Calculated properties

At the LAK on r2SCAN geometries level, an In atom (neighbours O at 2.12, 2.12, 2.13 and 2.18 Å; H at 1.80 Å; nearest metal Ga at 3.12 Å; 1.8 Å from the defect) at interstitial H (charge -1; as H on metal; nearest metals In at 1.8 Å, In at 2.0 Å, Ga at 2.8 Å, In at 3.0 Å and Ga at 3.1 Å) in amorphous In-Ga-O with In:Ga = 3:1 (remark: such values missed their lab check, which had only other elements; a learned potential made the glass; usually not the lowest form at this charge) shows a quadrupole coupling C_Q of ¹¹⁵In of 243 MHz and a field-gradient asymmetry η of 0.86.
At the DFT-r2SCAN level, a self-supporting film (orientation (112), thickness 1.13 nm) of niobium arsenide (NbAs) (I4₁md) (10 atomic layers thick, inequivalent surfaces, Nb termination on top) (remark: this method missed its lab check on elements' work functions; magnetic here, unlike the bulk, perhaps spuriously) shows a work function (mean of the top and bottom faces) of 4.16 eV.
At the r2SCAN+rVV10 level, interstitial B inside the layer in free-standing monolayer 2H-WSe2 (remark: the same atoms are lower as another defect; such values missed their lab check) shows a transition level above valence band (+1/0) of 0.53 eV, a transition level below conduction band (+1/0) of 1.17 eV, a transition level relative to the vacuum level (+1/0) of -4.82 eV, a transition level above valence band (0/-1) of 1.14 eV, a transition level below conduction band (0/-1) of 0.57 eV and a transition level relative to the vacuum level (0/-1) of -4.21 eV.
At the PBEsol ΔSCF on r2SCAN+rVV10 geometries level, a Cl atom (bonded to 3 Ru of the surface) of reacted SiMe3Cl (split into C3H9Si (on Ru) and Cl (on Ru)) on pristine Ru(0001) (surface concentration Γ = 0.99 nm⁻²) (remark: its lab check passed, but had no case like this; other products may be lower) shows a core-level Cl 2p3/2 binding energy (from the Fermi level, calibrated to one measured line) of 199.04 eV.
According to ωB97M-V//ωB97X-D3(BJ), the gas-phase ion-pair formation e⁻ + As(NCO)3 → As(NCO)2⁺ + NCO⁻ + e⁻ (remark: not checked against measurements) has a thermochemical threshold energy at 0 K of 7.80 eV.
At the DFT-r2SCAN level, the nitrogen-titanium pair (Nᵢ–Ti_Si) in 4H-silicon carbide (4H polytype, charge -1, Cs symmetry, local vibrational mode: the 4th highest of 4, in a phonon gap) (remark: its lab check passed, but had no case like this) shows an isotope shift of the harmonic wavenumber (¹⁵N in place of ¹⁴N at the defect's N) of -2.8 cm-1.
At the RPBE level, off-center Cl on Nb's site in Nb (Im-3m) (remark: not checked against measurements) shows a formation energy relative to that of Cl's most stable site of 0.10 eV.
At the ωB97M-V//ωB97X-D3(BJ) level, the gas-phase ion-pair formation e⁻ + Ni(EtCp)H → NiH⁺ + EtCp⁻ + e⁻ (remark: not checked against measurements) shows a thermochemical threshold energy at 0 K of 9.59 eV.
According to HSE06 ΔSCF on r2SCAN+rVV10 geometries, a C atom (bonded to 3 H and C; one of 8 alike) of intact adsorbed Ti(OiPr)4 on β-Si₃N₄(0001) termination carrying 6.0 NH₂ + 6.0 NH per nm² (surface concentration Γ = 0.67 nm⁻²) (remark: not checked against measurements) has a core-level C 1s binding-energy shift (relative to C bonded to 3 H and C in gaseous Ti(OiPr)4) of -1.25 eV.
According to DFT-PBEsol, wurtzite AlN with silicon substituted on 6.25% of cation sites and a compensating cation-vacancy concentration of 2.08% of cation sites (single-domain (0001) epitaxial film, +2% biaxial strain, alloy modeled by one Al₄₄Si₃N₄₈ SQS) (remark: not checked against measurements) has a piezoelectric constant e33 of 2.02 C/m², a piezoelectric constant e31 of -0.52 C/m², a piezoelectric constant e15 of -0.22 C/m² and a piezoelectric constant e31,f of a clamped film of -1.24 C/m².
At the PBE0-D3(BJ) on r2SCAN+rVV10 geometries level, the reaction Si-O + HF → Si-F + H-O of one molecule with one Si-O bond in Si₂N₂O (amorphous) (scission of one 1.63 Å bond chosen for its low-lying transition state, with 3 O and 1 N around the attacked silicon and 2 Si subtending 122° at the leaving oxygen) (remark: the same calculation in r2SCAN+rVV10 missed its lab check on reaction energies; a learned potential made the glass; the attacked bond doesn't fully break) shows a reaction energy (from the free gas and the empty glass, negative if favourable) of -0.64 eV.
At the ωB97M-V//ωB97X-D3(BJ) level, the gas-phase dissociative ionization e⁻ + PH2(NHtBu) → PH2⁺ + NHtBu + 2 e⁻ (remark: not checked against measurements) shows a thermochemical threshold energy at 0 K of 12.78 eV.
According to r2SCAN+rVV10, the reaction F(g) → F(surface) on initially bare Si0.5Ge0.5(100), with buckled dimers (p(2×2)), after adsorbing 6.5 F per nm² (lateral cell area of 1.23 nm²) (remark: this method missed its lab check on metals; a rebuilt layer, which a real surface needn't reach; one random arrangement of the alloy) has a mean reaction energy (from zero up to this coverage) of -5.36 eV.
According to r2SCAN-D4//ωB97X-D3(BJ), the gas-phase reaction e + IrCl(NH₂) → Ir(NH₂) + Cl⁺ + 2e (remark: not checked against measurements; a ground state's spin is unsure) has a thermochemical threshold energy at 0 K of 17.12 eV.
According to r2SCAN+rVV10, the band of the Si-H stretch of SiH3 bonded to O (the higher in wavenumber of 2 such; 2 modes per cell) at the reacting site before the step O-SiH3* + H2O → O-SiH2(OH)* + H2 (earlier: SiH3(NiPr2) binds at O-H and loses NiPr2 as HNiPr2) on Q³ α-cristobalite SiO₂(101) surface (4.9 SiOH nm⁻²) (lateral cell size 1.6 nm²) (remark: not checked against measurements) has an infrared intensity (per cell, field normal to the surface) of 40 km/mol.
According to rev-vdW-DF2 on r2SCAN+rVV10 geometries, one H2 molecule in amorphous SiBCN with 8% H (modelled as Si28B24N54C8H10) (remark: not checked against measurements; the glass is a bond-switching model; for the intact gas, which may also react with the glass) has a solution energy at the lowest site (from the free gas, negative if bound, median over 5 cells) of -0.19 eV.
According to HSE06 on r2SCAN geometries, an In atom (neighbours O at 2.09, 2.12, 2.13, 2.21 and 2.48 Å; nearest metal Zn at 3.19 Å; 2.52 Å from the defect) at interstitial H (charge 0; as H on metal; nearest metals Zn at 1.8 Å, Ga at 2.2 Å, In at 2.5 Å, Ga at 3.2 Å and Ga at 3.4 Å) in amorphous In-Ga-Zn oxide (In:Ga:Zn = 2:3:1) (remark: a learned potential made the glass; the structure isn't a minimum in HSE06; this method's Ga and In couplings were 30 to 70% too small in two measured radicals; the isotropic part lacks core polarization; this form is never the stable one in HSE06) has an isotropic ¹¹⁵In hyperfine coupling of -130 MHz, a principal ¹¹⁵In hyperfine value (smallest in size) of -127 MHz, a principal ¹¹⁵In hyperfine value (middle in size) of -129 MHz and a principal ¹¹⁵In hyperfine value (largest in size) of -134 MHz.
According to r2SCAN-D4/SMD//B3LYP-D4 with 12 explicit outer waters, the aqueous-phase deprotonation step [RuF(OH)₃(H₂O)₂] → [RuF(OH)₄(H₂O)]⁻ + H⁺ (remark: the same calculation in ωB97M-V/SMD missed its lab check; the method's mean absolute error on like measurements is 2.6 log units; a structure keeps a stray imaginary mode) has a pKa at 25 °C of 3.2.
According to ωB97M-V/SMD//B3LYP-D4, the TS3 structure on the aqueous-phase pathway for Ga–N scission of Ga(OH)₂(H₂O)-NHGa(OH)₂(H₂O) (a molecular model of GaN) by the HF₂⁻ anion (3 further explicit waters, etchant at 1 mol/L, a path on which the metal first binds the new group; at this point: Ga-N breaks) has a Ga-N Wiberg bond order (bond to the leaving group) of 0.11, an intrinsic atomic orbital charge on the central Ga of 1.43 e and an intrinsic atomic orbital charge on the leaving N of -0.99 e.
According to r2SCAN+rVV10, the reaction Si-N + NH3 → Si-NH2 + H-N of one molecule with one Si-N bond in hydrogenated amorphous silicon nitride (SiN:H) with 20% H (modelled as Si44N62H26) (at one 1.75 Å bond picked as typical, with the attacked Si bonded to 4 N, and the leaving N to 3 Si at angles of 116° and 125° to the bond) (remark: the glass is a bond-switching model; the attacked bond doesn't fully break) has a zero-point correction to the transition-state energy (relative to the free gas and the empty glass) of 0.01 eV and a zero-point correction to the reaction energy (from the free gas and the empty glass) of 0.14 eV.
At the rev-vdW-DF2 level, the reaction Ti(cyclo[CCHCHCHCH])* → Ti* + cyclo[CCHCHCHCH]* on Si-terminated TiSi(210) (axes b < c < a) (remark: this method missed its lab check) shows an activation barrier from the adsorbed reactant of 1.66 eV.
At the r2SCAN on r2SCAN+rVV10 geometries level, a surface Ru atom (bonded to 6 Al and 4 Ru, and to Si of the adsorbate; 0.1 Å below the adsorbate-free surface's top heavy atom) beside intact adsorbed SiF4 on bare, unpassivated (110) RuAl (surface concentration Γ = 1.00 nm⁻²) (remark: partly dissociated, with a bond stretched by over 18%; at best metastable, as a reacted form is lower) shows a Bader charge of Ru (ground state) of -1.77 e and a Bader charge of Ru (with the core hole, counting its charge) of -1.71 e.
According to r2SCAN-D4//ωB97X-D3(BJ), the gas-phase ion-pair formation e⁻ + CoOF → CoO⁺ + F⁻ + e⁻ (remark: not checked against measurements) has a thermochemical threshold energy at 0 K of 10.57 eV.
At the DFT-PBEsol level, wurtzite-type AlN with boron on 25% of the cation sites, filling adjoining basal planes sequentially (fully relaxed Al₃₆B₁₂N₄₈ supercell, single-domain) (remark: not checked against measurements) shows a piezoelectric constant e33 of 1.44 C/m², a piezoelectric constant e31 of -0.47 C/m², a piezoelectric constant e15 of -0.41 C/m² and a piezoelectric constant e31,f of a clamped film of -0.89 C/m².